First-principles data

Calculations on the (100) surface of PbCuF4 [C2/m] (11.7 Å film) with HSE06 yield a net magnetic moment μ of 0.17 μ_B/atom.